[r²SCAN with an RPA correction] gallium nitride (No. 216), coherent (111) twin boundary, a rotation twin (remark: not checked against measurements): planar fault energy = -33.6 mJ/m²
[HSE06 on r²SCAN geometries] SiC (P63mc), prismatic stacking fault on (11-20), with a shift of 1/2[1-101] (remark: not checked against measurements): planar fault energy = 1405 mJ/m²
[HSE06 on r²SCAN geometries] aluminum nitride (No. 186), I_2 stacking fault on (0001), under 3% tensile strain along the plane's normal, counting the work against that constant stress (remark: not checked against measurements): planar fault energy = 163 mJ/m²
[HSE06 on r²SCAN geometries] InAs (F-43m), antiphase boundary on (110), after sliding sideways from the ideal structure, with 10×10²⁰ free electrons per cm³ (remark: not checked against measurements; the cell has little or no gap): planar fault energy = 407 mJ/m²